DFT results

AlTi4N3 [P63/mmc], (10-11) surface, ending in Ti over TiN | DFT (r2SCAN) | E$_{vac}$ − E$_F$ 3.90 eV
Mn$_6$Ga$_2$C [P4/mmm, no. 123], (101) face, terminated by half a plane of Mn over MnGa | DFT (r2SCAN) | E$_{vac}$ − E$_F$ 3.92 eV
WMoFeB2 [Imm2], (001) surface, ending in FeB2 over Mo | DFT (r2SCAN) | E$_{vac}$ − E$_F$ 4.57 eV
La$_4$CoSnBi [Cmcm, no. 63], (001) face, terminated by half a plane of La over La$_2$CoSnBi | DFT (r2SCAN) | E$_{vac}$ − E$_F$ 2.27 eV
Mo3MnGa2C2 [P3m1], (0001) surface, ending in Ga over Mo, C, Mo, Ga and Mo | DFT (r2SCAN) | E$_{vac}$ − E$_F$ 4.72 eV
LaPdSb2 [P4/nmm], (100) surface, ending in LaPdSb2 over LaPdSb2 | r²SCAN+rVV10 | E$_{vac}$ − E$_F$ 3.84 eV
Ba$_4$PtCuZn$_2$ [P$\bar{6}$m2, no. 187], (0001) face, terminated by Ba over CuZn | r²SCAN+rVV10 | E$_{vac}$ − E$_F$ 2.62 eV
Sc4Rh2Pd [R-3m], (0001) surface, ending in Sc over Rh | DFT (r2SCAN) | E$_{vac}$ − E$_F$ 2.77 eV
La$_2$BiO$_2$ [I4/mmm, no. 139], (001) face, terminated by half a plane of Bi over La | DFT (r2SCAN) | E$_{vac}$ − E$_F$ 5.18 eV
Ba$_5$Sr$_4$In$_4$ [I4/m, no. 87], (100) face, terminated by BaSrIn over Ba | DFT (r2SCAN) | E$_{vac}$ − E$_F$ 2.52 eV
Co2Ni3Cu [P4/mmm], (100) surface, ending in 3 Ni over Co2Cu | DFT (r2SCAN) | E$_{vac}$ − E$_F$ 4.24 eV
MnP-type PtGe [Pnma, no. 62], (011) face, terminated by Ge over Pt | DFT (r2SCAN) | E$_{vac}$ − E$_F$ 4.80 eV
Y$_6$C$_2$PSe$_3$ [C2/m, no. 12], (001) face, terminated by P over Y | DFT (r2SCAN) | E$_{vac}$ − E$_F$ 5.57 eV
WMo$_3$ [R$\bar{3}$m, no. 166], (02$\bar{2}$1) face, terminated by WMo$_3$ over WMo$_3$ | DFT (r2SCAN) | E$_{vac}$ − E$_F$ 4.63 eV
ScZrTi$_2$As$_2$ [I4mm, no. 107], (103) face, terminated by As over Zr | DFT (r2SCAN) | E$_{vac}$ − E$_F$ 3.96 eV
Pt3Ga [I4/mcm], (110) surface, ending in Pt2Ga2 over Pt | DFT (r2SCAN) | E$_{vac}$ − E$_F$ 4.92 eV
Zr$_4$NbTe$_4$ [I4/m, no. 87], (110) face, terminated by Te over Zr | DFT (r2SCAN) | E$_{vac}$ − E$_F$ 3.45 eV
Y$_3$InN [Pm$\bar{3}$m, no. 221], (111) face, terminated by Y$_3$In over N | DFT (r2SCAN) | E$_{vac}$ − E$_F$ 3.63 eV
LaIrSi [P213], (100) surface, ending in Si over La | DFT (r2SCAN) | E$_{vac}$ − E$_F$ 3.39 eV
La$_6$P$_3$SeS$_2$ [C2/m, no. 12], (100) face, terminated by La$_2$PSe over La$_2$PS | r²SCAN+rVV10 | E$_{vac}$ − E$_F$ 2.72 eV
B82-Zr$_2$Al, (0001) face, terminated by half a plane of Zr over ZrAl | DFT (r2SCAN) | E$_{vac}$ − E$_F$ 3.10 eV
LaTiNbIr2(001) [No. 119], outermost layer La, subsurface Ir | DFT (r2SCAN) | E$_{vac}$ − E$_F$ 2.42 eV
TiTa2O6 [P42/mnm], (001) surface, ending in half a plane of TiO2 over TaO2 | DFT (r2SCAN) | E$_{vac}$ − E$_F$ 3.83 eV
Sr$_8$Mn$_2$FeN$_8$ [C2/m, no. 12], (100) face, terminated by half a plane of Sr over N and Sr | DFT (r2SCAN) | E$_{vac}$ − E$_F$ 2.61 eV